Simulation summary

[LC-ωPBE-D3(BJ)/SMD//B3LYP-D4] acid hydrolysis of the Si–C bond in the low-k organosilicate cluster model Si(CH3)3-CH3 by aqueous H3O⁺, 1 M etchant, 3 more waters treated explicitly, direct channel with no intermediate adduct, distinct from the lowest-lying path found (remark: this method missed its lab check; probably too high, as the hydronium must stay beside the bond): Gibbs energy barrier at 25 °C (largest rise from the reactants or any minimum reached first) = 161.6 kJ/mol
[r²SCAN+rVV10] HfF4(100) with a single HfF4 unit added, reaction Hf(PMe3)* + 4 F* → HfF4(PMe3)(g) at the added Hf atom (originally bonded to 6 F), surface area of 1.52 nm² per cell (remark: not checked against measurements): desorption energy of the etch product = 2.71 eV
[optB88-vdW//rev-vdW-DF2] SiBrCl on the Si/Ti-terminated C54 TiSi2(131) surface (a < b < c setting) (remark: the same calculation in rev-vdW-DF2 missed its lab check; some starts fell apart, so it may be short-lived): formation energy (against HCl(g), SiH4(g), HBr(g) and H2(g)) = -3.74 eV
[r²SCAN+rVV10] an O vacancy near the interface of amorphous SiO2 on amorphous InGaZnO4, 6.3 Å into the amorphous InGaZnO4 from interface 2, total charge 0, reaction: the O vacancy + H2 → 2 H on its cations (remark: one path at one site in one model; the products have a lower arrangement; not checked against measurements): reverse barrier = 0.71 eV
[PBE0-D3(BJ)] gas-phase reaction Pd(acac)2 + HF → PdF(acac) + Hacac, acac: acetylacetonato: magnitude of the transition state's imaginary frequency = 173 cm-1, F-H distance in the transition state (breaking bond) = 0.985 Å, Pd-O distance in the transition state (breaking bond) = 2.524 Å, O-H distance in the transition state (forming bond) = 1.437 Å, Pd-F distance in the transition state (forming bond) = 2.339 Å
[ωB97M-V//ωB97X-D3(BJ)] gas-phase dissociation NHEt⁻ → MeCH=NH + H⁻, parent molecule: ethylaminyl radical (remark: not checked against measurements): dissociation energy at 0 K = 0.88 eV
[ωB97M-V/C-PCM//B3LYP-D4] Si–Si bond hydrolysis by liquid water at the (100)-like SiF2-Si edge site of the H-terminated Si10 cage cluster, pure water, 3 explicit water molecules added, via the associative pathway (remark: this method missed its lab check): Gibbs energy of the reactant complex relative to the separated reactants (25 °C) = 30.1 kJ/mol, Gibbs energy of the first transition state relative to the separated reactants (Si-O forms and H transfer, 25 °C) = 54.3 kJ/mol, Gibbs energy of the first intermediate relative to the separated reactants (adduct, 25 °C) = 41.3 kJ/mol, Gibbs energy of the second transition state relative to the separated reactants (Si-Si breaks, 25 °C) = 70.5 kJ/mol, Gibbs energy of the second intermediate relative to the separated reactants (with the bond broken and a new group on the center, 25 °C) = 60.8 kJ/mol, Gibbs energy of the third transition state relative to the separated reactants (2 H transfers, 25 °C) = 65.3 kJ/mol
[HSE06 + Boltzmann transport with a constant mean free path] Sc2Ru12P7 (P-6), structure optimized with r2SCAN (remark: the same calculation in r2SCAN missed its lab check; so anisotropic that a polycrystal's value can lie far from the mean): ordinary weak-field Hall coefficient at 295 K (negative if electron-like) (field along a) = 4.72 ×10⁻¹⁰ m³/C, ordinary weak-field Hall coefficient at 295 K (negative if electron-like) (field along c) = 13.9 ×10⁻¹⁰ m³/C, ordinary weak-field Hall coefficient at 295 K (negative if electron-like) (averaged over directions) = 7.79 ×10⁻¹⁰ m³/C
[HSE06] monoclinic hafnium dioxide, hafnium-site palladium, M_tot = 0 μ_B at q = 0, M_tot = 1 μ_B at q = -1 (remark: the host also self-traps holes; such energies were too low in their lab check): vertical emission energy if radiative (hole capture at charge -1) = 1.15 eV, vertical photoionization energy (hole release from charge 0) = 3.58 eV
[optB88-vdW on rev-vdW-DF2 geometries] bare (001)-oriented monoclinic WO3 surface, ordered monolayer of the carboxylic acid C13H10O2 (R-COOH → RCOO* + H*, R = biphenyl-4-yl, H* on a surface anion), 1-molecule cell, 1.84 molecules/nm² (remark: this kind of calculation missed its lab check; such changes were mostly too negative; protons moved, so the layer isn't quite the equation's product): change in work function on coating (the step in the vacuum level, with no band bending) = -1.57 eV
[ωB97X-D3(BJ)] the product complex of the gas-phase abstraction MoH2Cp2 + H → MoHCp2 + H2, doublet: entropy at 298 K and 1 bar relative to the separated reactants = -45.3 J/(mol K), total Hirshfeld charge on the first reactant's atoms = 0.00 e, net spin population on the first reactant's atoms = 1.00
[r²SCAN+rVV10] w-GaN:B with B at 4.17% of cation sites, (0001) growth plane, +3% biaxial strain, one quasi-random Ga46B2N48 simulation cell, free of domain walls: clamped-ion piezoelectric constant e33 = -0.75 C/m², internal-strain part of the piezoelectric constant e33 = 1.88 C/m², clamped-ion elastic constant C33 = 433 GPa